DFT results

## α-quartz SiO₂(0001) with a silanol number of 9.7 OH/nm² (all geminal), etch step (*O)SiCl3 + HF(g) → *OH + SiCl3F(g) (HF breaking the last Si-O back bond; once the site has reacted with 1 HCl), 1.44 nm² supercell
HSE06-D3(BJ)//r²SCAN+rVV10 with a ωB97M-V cluster correction results
remark: not checked against measurements
adsorption energy E_ads before reaction (negative = exothermic): -0.41 eV
ΣE(isolated products) − ΣE(isolated reactants): -0.41 eV
ΔE (separated reactants → adsorbed products): -0.90 eV
desorption energy of the gas-phase product: 0.49 eV